DFT results

## Pt (platinum) (Fm$\bar{3}$m, cubic), Al substituting for Pt at the unstable stacking fault for 1/6[11$\bar{2}$] slip on (111)
r2SCAN results
Q$_{Bader}$(Al), site nearest the fault plane: 2.26 e
d$_{NN}$(Al), site closest to fault plane: 2.707 Å
aluminum Bader net charge away from the fault (bulk-like site): 2.29 e
nearest-neighbor distance of Al far from the fault: 2.732 Å
relaxation volume far from the fault: -2.0 Å³

## Al single atom + V_Se(top) in free-standing 1T-PtSe$_{2}$ monolayer, as-landed position, atom supplied from below
r2SCAN+rVV10 results
Bader charge of Al: 1.68 e
Hirshfeld moment on Al: 0.00 μB
total spin magnetic moment: 1 μB
minimum Al–Se separation: 2.37 Å

## wurtzite gallium(III) nitride (P6$_{3}$mc, hexagonal), H$_{i}$–Al$_{Ga}$ pair, charge -1, atom: Al with 1 H at 1.76 Å and 4 N at 1.92 to 1.99 Å, part of the defect
r2SCAN results
ground-state partial charge on aluminum from Bader analysis: 2.42 e

## orthorhombic Hf0.5Zr0.5O2 between TiN(111) electrodes, added Al atom (bonded to 2 N at 1.98 to 2.29 Å, 2 Ti at 2.98 to 3.10 Å and 2 Zr at 2.99 to 3.12 Å; in the electrode's outer plane that the polarization points towards) at Al on Ti's site (in the electrode's outer plane that the polarization points towards) in a stack
r2SCAN results
remark: one small model of the interface; includes a wider rearrangement of the stack; atoms move off their sites; the stack's own moments are left out
ground-state atoms-in-molecules (AIM) charge on Al: 0.29 e

## MoSi$_{2}$ (molybdenum disilicide) (I4/mmm, tetragonal), vacancy-mediated Al diffusion, substituting for Si, as a complex with a vacant Si site
r2SCAN results
QTAIM (Bader) net atomic charge of Al at the saddle point: 1.93 e
μ(Al) at the transition state: 0.0 μB
transition-state relaxation volume: 1.5 Å³
nearest aluminum-silicon distance at the transition state: 2.57 Å
nearest aluminum-molybdenum distance at the transition state: 2.65 Å

## bare NiAl(110), surface Al atom (bonded to 6 Ni and 3 Al, and to Cl and Mo of the adsorbate; 0.1 Å above the adsorbate-free surface's top heavy atom) beside reacted MoOCl4 (split into Cl3MoO (on Al and Ni) and Cl (on Al and Ni)), coverage 1.08 per nm²
r2SCAN on r2SCAN+rVV10 geometries results
remark: other products may be lower
initial-state Bader charge of Al (no core hole): 1.77 e
atoms-in-molecules (AIM) charge on Al with the core vacancy present and its charge counted: 0.29 e

## clean α-Al$_{2}$O$_{3}$(0001), surface Al atom (bonded to 3 O, and to F of the adsorbate; 0.6 Å above the adsorbate-free surface's top heavy atom) beside intact adsorbed MoF6, 0.73 nm⁻² coverage
r2SCAN on r2SCAN+rVV10 geometries results
remark: partly dissociated, with a bond stretched by over 18%; at best metastable, as a reacted form is lower; a bond of the surface opens
initial-state Bader charge of Al (no core hole): 2.49 e
atoms-in-molecules (AIM) charge on Al with the core vacancy present and its charge counted: 2.98 e

## Si(100)-2×1 surface saturated with H–Si–Si–OH dimers, all oriented the same way within a row, Al atom (in C2H6Al; bonded to 2 C, and to 2 O of the surface) of reacted AlMe3 (split into C2H7AlO (with OH from the slab, on O) and CH3 (on Si)), 0.85 nm⁻² coverage
r2SCAN on r2SCAN+rVV10 geometries results
remark: other products may be lower
initial-state Bader charge of Al (no core hole): 2.37 e
atoms-in-molecules (AIM) charge on Al with the core vacancy present and its charge counted: 2.58 e
adsorbate's uptake of Bader electrons in response to core ionisation (overstates the charge transfer): 0.27

## rhombohedral LAO (R$\bar{3}$c, rhombohedral), N$_{O}$, charge +3, atom: Al with 4 O at 1.72 to 1.96 Å and 1 N at 1.83 Å, 1.8 Å from the defect
r2SCAN results
ground-state partial charge on aluminum from Bader analysis: 2.47 e
Bader charge difference Δq of Al (defective minus pristine crystal): -0.05 e

## substitutional Al on the Ta site in amorphous Cu$_{50}$Ta$_{50}$, averaged over the different sites
r2SCAN results
remark: a learned potential made the glass
Bader charge of Al: 1.00 e
atomic volume of Al from Bader analysis: 10.0 Å³
μ(Al): 0.0 μB
d$_{min}$(Al–X), X = any neighbouring atom: 2.50 Å

## clean (10$\bar{1}$0) surface of AlN, surface Al atom (bonded to 3 N, and to C of the adsorbate; 0.1 Å above the adsorbate-free surface's top heavy atom) beside intact adsorbed GaMe3, 1.08 nm⁻² coverage
r2SCAN on r2SCAN+rVV10 geometries results
remark: partly dissociated, with a bond stretched by over 18%; at best metastable, as a reacted form is lower
initial-state Bader charge of Al (no core hole): 2.38 e
atoms-in-molecules (AIM) charge on Al with the core vacancy present and its charge counted: 2.59 e

## single interstitial Al atom in a-La$_{2}$Si$_{2}$O$_{7}$, +3 charge state, average over supercells
r2SCAN results
remark: a learned potential made the glass
q$_{Bader}$(Al) at the migration saddle: 2.56 e
total spin moment at the transition state (TS) of the hop: 0 μB
nearest-neighbour distance of Al at the migration saddle point: 1.70 Å
E$_{strain}$ of the glass (transition state of migration): 9.19 eV